Li2MnOF3 (space group C2/m) | PBE+U | magnetization M: 0.57 μB/atom
Mo2CSi (space group R-3m) | GGA-PBEsol | ΔH_f: -0.16 eV atom⁻¹
SnCO4 (space group P2) | GGA-PBE (remark: doubtful: it includes the strain energy of another functional's geometry) | ΔH_f: -1.14 eV atom⁻¹
zinc-blende GaSb | RPBE+D3 (remark: doubtful) | H_V (empirical estimate): 4.378 GPa | longitudinal sound velocity v_l (polycrystalline): 4.015 km s⁻¹ | S-wave velocity of the polycrystalline material: 2.321 km s⁻¹ | elastic-constant Debye temperature T_D: 248.1 K [measured: Knoop hardness = 4.48 GPa (sphalerite, varies by 0.27 GPa with indenter orientation), longitudinal speed of sound = 4.3 km/s, transverse speed of sound = 2.52 km/s, Debye temperature = 266 K (referred to 0 K)]
GaB3N2P2 (space group P-6m2) | DFT-LDA | stiffness matrix element C13: 4.32 GPa | stiffness matrix element C33: 31.70 GPa | stiffness matrix element C44: 9.20 GPa | ν_H: 0.341
LaBiCr2O6 (space group R3), under 5 GPa | GGA-PBE | magnetization M: 0.00 μB/atom
Tl3NbSe4 (space group I-43m) | PET-OMat-S (machine-learned potential) | V/N: 32.7 Å^3/atom
BaTi2HfO6 (space group R32) | GGA-PBE | a: 5.640 Å | unit-cell edge length c: 13.63 Å | ρ: 6.737 g/cm³ | average nearest-neighbour interatomic distance: 2.040 Å